Simulation summary

compound; symmetry; system; functional; remark; result
InGaZnO4 (IGZO); P2/m, #10; magnesium-tungsten pair (Mg_Zn–W_In), Ga and Zn ordered in rows, charge +1, spin 1, on the In site with 6 O at a mean 2.19 Å, about C1 symmetry; PBEsol on HSE06 geometries; sensitive to the k-mesh; "N↑ − N↓ summed over all Ga atoms 0.02 electrons; N↑ − N↓ summed over all In atoms 0.13 electrons; N↑ − N↓ summed over all Mg atoms 0.00 electrons; N↑ − N↓ summed over all O atoms 0.51 electrons; N↑ − N↓ summed over all W atoms 1.32 electrons; N↑ − N↓ summed over all Zn atoms 0.02 electrons"
GaN (gallium nitride); -; lithium-silicon pair (Li_Ga–Si_Ga), charge 0, spin 1/2, about Cs symmetry; DD-PBE0 on HSE06 geometries; -; "N↑ − N↓ summed over all Ga atoms -0.01 electrons; N↑ − N↓ summed over all Li atoms 0.02 electrons; N↑ − N↓ summed over all N atoms 1.00 electrons; N↑ − N↓ summed over all Si atoms 0.00 electrons"
monoclinic gallium(III) oxide; -; technetium atom occupying a gallium lattice site, charge +3, spin 1/2, on the Ga site with 4 O at a mean 1.84 Å, about Cs symmetry; HSE06; -; "N↑ − N↓ summed over all Ga atoms 0.03 electrons; N↑ − N↓ summed over all O atoms 0.28 electrons; N↑ − N↓ summed over all Tc atoms 0.69 electrons"